Task: estimate the Meep, on r2SCAN+rVV10 result for Ir3Ga2S2 (R-3m).
Answer: contrast of the mask's dense lines 95.0 % and mask's difference in best focus between two pitches 6.8 nm

Q: What does r2SCAN meta-GGA give for the (11-1) surface plane of KAgTa2Si4O14 (Pc) (remark: may be polar)?
A: The surface energy is 1.22 J/m².

Task: estimate the TASK result for Mg2CdZnS4 (I-42m).
Answer: computed excess of the least direct gap over the band gap in TASK 0.00 eV

Task: estimate the r2SCAN+rVV10 result for NaWO2N (C2/c).
Answer: formation energy -1.74 eV per atom

Task: estimate the HSE06 hybrid DFT result for palladium(II) bromide (PdBr2) (R-3).
Answer: computed band gap 2.37 eV

Task: estimate the r2SCAN meta-GGA result for CaSm2Ni2 (R-3m).
Answer: volume 27.8 Å³ per atom

Task: estimate the isotropic Eliashberg theory in r2SCAN result for ScMgTiB6 (P6mm).
Answer: superconducting temperature by isotropic Eliashberg theory in r2SCAN 0.0 K

Q: What does r2SCAN+U+rVV10 give for vanadium pentoxide (V2O5) (P4/n) (temperature: 300)?
A: The lattice thermal conductivity along c at 300 K by the Boltzmann equation in r2SCAN+U is 2.25 W/(m K).
When V2O5 (Pmmn) is measured, the thermal conductivity is 4.4 W/(m K) (298 K).

Task: estimate the r2SCAN meta-GGA result for the (11-21) surface plane of ScPtIn (P-62m).
Answer: surface energy 1.24 J/m²

Task: estimate the r2SCAN meta-GGA result for the (010) surface plane of PtTiO4 (Cmmm).
Answer: work function 6.41 eV

Task: estimate the r2SCAN, from the Fermi surface result for V3P2S (P63/mmc).
Answer: mean plasma frequency 2.59 eV

Q: What does DFT (PBEsol) give for Pt3InGa2 (P6/mmm)?
A: The volume is 18.1 Å³ per atom.

Task: estimate the r2SCAN meta-GGA result for divanadium carbide (V2C) (Pbcn).
Answer: bulk modulus 260 GPa

Task: estimate the DD-RSH-CAM with spin-orbit coupling result for RbAlTe2 (I4/mcm).
Answer: computed band gap 2.78 eV

Task: estimate the r2SCAN+U result for the (023) surface plane of MnTi2O5 (Cmcm).
Answer: ionization potential 5.63 eV

Q: What does r2SCAN+U give for Na6NiO4 (Cc)?
A: The bulk modulus is 61 GPa.

Q: What does HSE06 hybrid DFT give for Lu5Y5Pt8Cu2Sn2Sb8 (I-4)?
A: The computed band gap is 0.48 eV.

Task: estimate the r2SCAN meta-GGA result for the (001) surface plane of Be2PdSe3 (P4_2/mmc).
Answer: surface energy 0.82 J/m²

Q: What does r2SCAN meta-GGA give for the (011) surface plane of RbWSbO6 (Ima2) (remark: may be polar)?
A: The surface energy is 0.96 J/m².

Task: estimate the Boltzmann equation in r2SCAN, with Ga's mass set to 27 result for Mg2GaNbO6 (R3) (temperature: 300, mass of: Ga, mass: 27.0).
Answer: share of the lattice thermal conductivity that is tunnelling between modes at 300 K by the Boltzmann equation in r2SCAN, with one element's mass changed 12.00 %, share of the heat-carrying phonons' scattering that is by four-phonon collisions at 300 K by the Boltzmann equation in r2SCAN, with one element's mass changed 8.0 %, free path beyond which half of the heat is carried at 300 K by the Boltzmann equation in r2SCAN, with one element's mass changed 31.3 nm, lattice thermal conductivity along a at 300 K by the Boltzmann equation in r2SCAN, with one element's mass changed 5.31 W/(m K), lattice thermal conductivity along b at 300 K by the Boltzmann equation in r2SCAN, with one element's mass changed 5.31 W/(m K) and lattice thermal conductivity along c at 300 K by the Boltzmann equation in r2SCAN, with one element's mass changed 4.94 W/(m K)

Q: What does HSE06 hybrid DFT give for Rb3Mo2N5 (R-3c)?
A: The volume is 20.4 Å³ per atom.

Task: estimate the r2SCAN meta-GGA result for BaPr2Te2F4 (I4/mmm).
Answer: bulk modulus 72 GPa

Q: What does r2SCAN meta-GGA give for LuScIr2 (Fm-3m)?
A: The resistivity at 300 K is 3.6 μΩ cm.

Q: What does r2SCAN meta-GGA give for ZnPt3O7 (Pnma)?
A: The net magnetic moment is 0.00 μB per atom.